monoclinic ZrO2 (P21/c), Cl on O's site next to a vacancy of O, charge +3, on the O site with 3 Zr at 2.05 to 2.16 Å, atom: O with 4 Zr at 2.03 to 2.33 Å, 3.0 Å from the defect
functional: DFT (r2SCAN)
O Bader charge q (ground state): -1.33 e
Δq_Bader(O) relative to the pristine bulk: 0.03 e

(-111)-oriented monoclinic HfO2 after surface hydroxylation (2.3 × 10¹⁴ terminal and 2.3 × 10¹⁴ bridging OH groups/cm²), O atom (in C9H21O3Ti; bonded to C and Ti) of the adsorbed product of the step O-H* + Ti(OiPr)4 → O-Ti(OiPr)3* + iPrOH, at a coverage of 0.76/nm²
functional: r²SCAN on r²SCAN+rVV10 geometries
remark: the product may have lower forms
ground-state q_Bader(O): -1.16 e
Bader charge of O with the core hole (hole charge included): -0.70 e
gain in QTAIM electron population of the adsorbate due to the core hole (exaggerates the charge transfer): 0.27

OH-terminated α-cristobalite SiO2(101) bearing 4.9 single Si–OH groups per square nanometer, O atom (in Cl3GeH2HfO3; bonded to Ge and Hf) of the adsorbed product of the step Ge-O-H* + HfCl4 → Ge-O-HfCl3* + HCl (earlier: GeCl4 binds at O-H and loses Cl as HCl, then H2O replaces the grafted group's Cl with OH, releasing HCl (three times)), at a coverage of 0.61/nm²
functional: r²SCAN on r²SCAN+rVV10 geometries
remark: the product may have lower forms
ground-state q_Bader(O): -1.21 e
Bader charge of O with the core hole (hole charge included): -0.71 e
gain in QTAIM electron population of the adsorbate due to the core hole (exaggerates the charge transfer): 0.15

α-Al2O3, Au at the Al position, charge +2, atom: O with 3 Al at 1.88 to 2.01 Å and 1 Au at 1.98 Å, 2.0 Å from the defect
functional: DFT (r2SCAN)
O Bader charge q (ground state): -1.29 e
Δq_Bader(O) relative to the pristine bulk: 0.38 e

β-Ga2O3 (C2/m), Cd on Ga's site, charge -1, on the Ga site with 6 O at 1.94 to 2.07 Å
functional: DFT (r2SCAN)
Bader atomic charge at a single O site (distance to defect centre: 2.1 Å): -1.29 e
average net Bader charge of 2 oxygen atoms at a distance of 2.2 Å from the defect centre: -1.28 e
average net Bader charge of 3 oxygen atoms at a distance of 2.3 Å from the defect centre: -1.30 e
average net Bader charge of 2 gallium atoms at a distance of 3.1 Å from the defect centre: 2.00 e
Bader charge of one Ga atom 3.2 Å from the defect center (lower value of the 2 types at that distance): 1.90 e
mean Bader charge on the 2 Ga atoms in the higher-valued of 2 groups at 3.2 Å from the defect centre: 2.00 e

HfZrO4 (Pc), F on O's site next to a vacancy of Hf, polar orthorhombic phase, Hf and Zr in alternate (001) planes, charge -3, on the O site with 2 Hf at 2.04 to 2.13 Å and 1 Zr at 2.17 Å
functional: DFT (r2SCAN)
Bader atomic charge at a single O site (distance to defect centre: 3.7 Å): -1.35 e
Bader atomic charge at a single Zr site (distance to defect centre: 4.1 Å): 2.64 e

bare amorphous InGaZnO4, surface O atom (bonded to Ga, and to Al of the adsorbate; 0.4 Å below the adsorbate-free surface's top heavy atom) beside the adsorbed product of the step AlMe2* → AlMe* + Me* (earlier: AlMe3 monomer dissociates at its bond to Me), coverage 0.86 per nm²
functional: r²SCAN on r²SCAN+rVV10 geometries
remark: one small patch, and a learned potential made the glass; the product may have lower forms
ground-state q_Bader(O): -1.46 e
Bader charge of O with the core hole (hole charge included): -0.82 e

Ru(0001), with a quarter layer of O in hcp hollows (2×2), surface O atom (bonded to 3 Ru, and to Hf of the adsorbate; 0.5 Å above the adsorbate-free surface's top heavy atom) beside the adsorbed product of the step HfCl4 → HfCl3* + Cl*, coverage 0.99 per nm²
functional: r²SCAN on r²SCAN+rVV10 geometries
remark: the product may have lower forms
ground-state q_Bader(O): -1.07 e
Bader charge of O with the core hole (hole charge included): -0.73 e

TiN(111) with a complete O monolayer at the would-be N positions and 1/3 ML of H bound to O, surface O atom (bonded to 3 Ti; accepting an H bond from N; 0.1 Å below the adsorbate-free surface's top heavy atom) beside reacted NEt3 (turned into C6H16N (with H from the slab, with no bond to the surface)), at a coverage of 1.08/nm²
functional: r²SCAN on r²SCAN+rVV10 geometries
remark: an idealized termination; other products may be lower; the hole is probably overscreened in this small cell
Bader charge of O with the core hole (hole charge included): -0.83 e

Au (Fm-3m), interstitial O diffusion, highest saddle point along the three-dimensional migration path, O with 6 Au in its first coordination shell
functional: DFT (r2SCAN)
Bader charge on O: -0.87 e
QTAIM atomic basin volume of O: 9.3 Å³

ZnO(0001) (wurtzite, hydroxylated, 5.6 bridging OH/nm²), surface O atom (bonded to H and 2 Zn; accepting an H bond from O; 0.2 Å above the adsorbate-free surface's top heavy atom; one of 2 alike) beside reacted InMe3 (split into C2H6In (on O) and CH3 (on Zn)), at a coverage of 0.92/nm²
functional: r²SCAN on r²SCAN+rVV10 geometries
remark: the slab has an unscreened polarization field; other products may be lower
ground-state q_Bader(O): -1.29 e
Bader charge of O with the core hole (hole charge included): -0.81 e

pristine Ir(111), O atom (bonded to 3 Ir of the surface) of reacted O3 (split into O2 (on Ir) and O (on Ir)), at a coverage of 0.98/nm²
functional: r²SCAN on r²SCAN+rVV10 geometries
remark: other products may be lower
ground-state q_Bader(O): -0.77 e
Bader charge of O with the core hole (hole charge included): -0.62 e
gain in QTAIM electron population of the adsorbate due to the core hole (exaggerates the charge transfer): 0.85

InAs (F-43m), O_As at the (110) APB, translated along the interface relative to the ideal geometry, total charge +1
functional: DFT (r2SCAN)
remark: the charge may not stay on the guest
net atomic charge of O from Bader analysis, site nearest the fault plane: -1.25 e
d_min(O–X) at the site nearest the fault plane, X = any neighboring atom: 2.123 Å
QTAIM charge of O at a site remote from the fault: -1.25 e
O nearest-neighbour distance far from the fault plane: 2.335 Å

rutile GeO2, pair made of an O vacancy defect and Si at the Ge position, charge +2, atom: O with 1 Si at 1.65 Å and 2 Ge at 1.89 Å, 1.7 Å from the defect
functional: DFT (r2SCAN)
O Bader charge q (ground state): -1.45 e
Δq_Bader(O) relative to the pristine bulk: -0.16 e